Simulation summary

crystal  symmetry  method  result
Al₂AuTi₃  Cmmm, orthorhombic  r2SCAN  Ti 3d contribution to N(E_F) in states per eV per Ti atom 0.79; Au 5d contribution to N(E_F) in states per eV per Au atom 0.17; Al 3p contribution to N(E_F) in states per eV per Al atom 0.19
Ta₃GeB  Cmcm, orthorhombic  r2SCAN  Ta 5d contribution to N(E_F) in states per eV per Ta atom 0.36; Ge 4s contribution to N(E_F) in states per eV per Ge atom 0.003; Ge 4p contribution to N(E_F) in states per eV per Ge atom 0.060; B 2p contribution to N(E_F) in states per eV per B atom 0.076
AgGe₂SbTe₄  Fmm2, orthorhombic  r2SCAN+rVV10  Ag 4d contribution to N(E_F) in states per eV per Ag atom 0.004; Ge 4s contribution to N(E_F) in states per eV per Ge atom 0.001; Ge 4p contribution to N(E_F) in states per eV per Ge atom 0.002; Sb 5s contribution to N(E_F) in states per eV per Sb atom 0.004; Sb 5p contribution to N(E_F) in states per eV per Sb atom 0.009; Te 5s contribution to N(E_F) in states per eV per Te atom 0.00
Ni6RhIr  P-6m2  r2SCAN  Ni 3d contribution to N(E_F) in states per eV per Ni atom 1.37; Rh 4d contribution to N(E_F) in states per eV per Rh atom 1.04; Ir 5d contribution to N(E_F) in states per eV per Ir atom 0.89
Al₂₄Pt₉Sr₄  P1̄, triclinic  r2SCAN  Sr 4d contribution to N(E_F) in states per eV per Sr atom 0.53; Pt 5d contribution to N(E_F) in states per eV per Pt atom 0.13; Al 3p contribution to N(E_F) in states per eV per Al atom 0.26
CaNiSb  Pnma  r2SCAN  Ca 3d contribution to N(E_F) in states per eV per Ca atom 0.28; Ni 3d contribution to N(E_F) in states per eV per Ni atom 0.78; Sb 5s contribution to N(E_F) in states per eV per Sb atom 0.019; Sb 5p contribution to N(E_F) in states per eV per Sb atom 0.45
In₄AgZr₅  P4/mmm, tetragonal  r2SCAN  Zr 4d contribution to N(E_F) in states per eV per Zr atom 0.90; Ag 4d contribution to N(E_F) in states per eV per Ag atom 0.065; In 5s contribution to N(E_F) in states per eV per In atom 0.027; In 5p contribution to N(E_F) in states per eV per In atom 0.14
IrFeTi₂Sb₂  R3m, rhombohedral  r2SCAN  Ti 3d contribution to N(E_F) in states per eV per Ti atom 0.46; Fe 3d contribution to N(E_F) in states per eV per Fe atom 0.93; Ir 5d contribution to N(E_F) in states per eV per Ir atom 0.12; Sb 5s contribution to N(E_F) in states per eV per Sb atom 0.004; Sb 5p contribution to N(E_F) in states per eV per Sb atom 0.087